[MACE-MPA-0+D3(BJ) (machine-learned potential)] ordered W0.5Mo0.5Se2 (P-1), Bi substitutional on Mo (BiMo), 1 in 4: ΔE_sub = 4.27 eV
[DFT (PBEsol)] PbMgO2 (P4/nmm), (100) slab, 8.0 Å film: electron affinity χ = 3.16 eV
[DFT-LDA] CaLi2 (Fd-3m), neutral Li vacancy (VLi), 24-atom cell, Li-rich (remark: doubtful: it includes the strain energy of another functional's geometry): defect formation energy = 0.71 eV
[DFT (PBE)] CdSnF6 (R-3), Al substituting for Sn, 1 in 4 (remark: doubtful): ΔE_sub = -0.50 eV
[SevenNet-0 (machine-learned potential)] ordered Ge1.5Si1.5N4 (R-3m), neutral Si vacancy (VSi) (6-fold site), 28-atom cell, from the pure elements: defect formation energy = 10.34 eV
[HSEsol] ordered Si0.5Ge0.5 (Cm), (010) slab, 4.0 Å film, hydrogen-capped: calculated direct gap E_g,dir = 2.767 eV
[SevenNet-l3i5 (machine-learned potential)] SnHfS3O (Cm): ΔE_f = -1.23 eV/atom
[PET-MAD-S 1.6 (machine-learned potential)] WC-type NbN (P-6m2), (11-20) surface, 5.9 Å film: surface formation energy = 3.23 J m-2
[PET-OMat-S (machine-learned potential)] LaLi4Rb (P6/mmm): V/N = 35.9 Å³ per atom
[DFT (PBEsol)] CdAu (R-3m): DOS within ~0.2 eV of E_F = 0.304 states/eV per atom, average v_F = 12.01 10⁵ m/s
[vdW-DF-cx] Mo2TaTiSi8 (C222), Ga substitutional on Si (GaSi) (next to 3 Mo, 5 Si, 1 Ta and 1 Ti), 6.25% Ga: DOS within ~0.4 eV of E_F = 0.373 states/eV per atom
[GFN1-xTB (tight binding)] TaW2MoS8 (Pmm2), P substituting for S (next to 2 Ta and 1 W), 1 in 16: DOS within ~0.4 eV of E_F = 0.270 states/eV per atom
[rev-vdW-DF2] Sb2Ge3O9 (P63/m), sheet, 1 layer: CBM effective mass = 5.99 m_e
[WC] NaIn2 (P6/mmm), neutral Na vacancy, 36-atom cell: DOS within ~0.4 eV of E_F = 0.416 states/eV per atom
[PBE+D3(BJ)] Al2PSb (P3m1): V/N = 24.7 Å³ per atom
[HSE06@PBE] Bi3SbSeTe5 (Pm), sheet, 2 layers: calculated bandgap energy = 0.79 eV
[PW91] ordered Ga0.4Al0.6Sb (C2), (100) slab, 4.9 Å film (remark: doubtful): vacuum work function = 4.37 eV
[DFT (PBE)] AlGa2N3 (R3), Si substitutional on Al (SiAl) (site 1 of 2), 1 in 4: a-axis lattice constant = 5.533 angstrom, c = 15.57 angstrom, average distance from the dopant site to its 4 nearest neighbors = 1.788 angstrom, relative variation of the volume per atom = 0.713 %
[PBE+D3(BJ)] Bi2Sb2STeSe4 (Pm), sheet, 2 layers: average nearest-neighbor distance = 2.830 angstrom, thickness excluding van der Waals radii = 16.79 angstrom, mean spacing of neighbouring layers = 9.618 angstrom
[PET-MAD-S 1.6 (machine-learned potential)] Sn2GeSeTe2 (P3m1): Voigt–Reuss–Hill shear modulus = 18.16 GPa, Hill-averaged Young's modulus = 44.69 GPa, elastic constant C11 = 66.92 GPa, elastic constant C12 = 16.26 GPa, elastic constant C13 = 20.01 GPa, elastic constant C33 = 26.39 GPa
[SevenNet-0 (machine-learned potential)] Hf3Ta2WN6 (P-6): bulk modulus B_0 = 252 GPa
[DFT (PBE)] ordered InP0.5As0.5 (P-4m2), S substitutional on As (SAs), 1 in 8: ΔE_sub = -0.01 eV
[DFT-LDA] HgCs2S2 (P21/c), Al substitutional on Hg (AlHg), 1 in 6 (remark: doubtful: it includes the strain energy of another functional's geometry): ΔE_sub = 0.38 eV
[DFT (r2SCAN)] SrPbZrTiO6 (I-4), (100) surface, 11.4 Å film: calculated direct gap E_g,dir = 2.919 eV
[SevenNet-l3i5 (machine-learned potential)] ZnMg5O6 (P31m): V/N = 12.3 Å³ per atom
[MACE-MPA-0+D3(BJ) (machine-learned potential)] HfSnO4 (Cmmm), Ta substituting for Hf, under -0.8% of biaxial strain in the (010) plane ({110} on the underlying tetragonal axes), 1 in 4: ΔE_sub = 1.98 eV
[DFT (PBEsol)] PtSSe, As substitutional on S (AsS) in a sheet, 12.5% As (remark: doubtful): vacuum work function = 5.67 eV
[hybrid DFT (HSE06)] CdPbI4 (P2/m), 2D slab, 2 layers: ionization potential = 6.65 eV
[DFT (PBE)] GeHf2O6 (C222), N substituting for O (next to 2 Hf), 16.7% N (remark: doubtful): highest spin moment of any atom = 0.530 μB
[r2SCAN+D3(BJ)] gallium monoselenide (P-6m2), 2D slab, 1 layer: electron affinity χ = 3.59 eV; vs measured: GaSe (phase not stated): electron affinity 3.35 eV
[DFT (PBE)] Ni2LaSi2, thin film exposing the (100) face, about 8 Å thick (on the ordered crystal's own axes) (remark: doubtful): DOS within ~0.2 eV of E_F = 0.764 states/eV per atom
[DFT (PBEsol)] ordered Ta0.5Nb0.5As0.5P0.5 (Imm2), (010) slab, 10.2 Å film: vacuum work function = 4.67 eV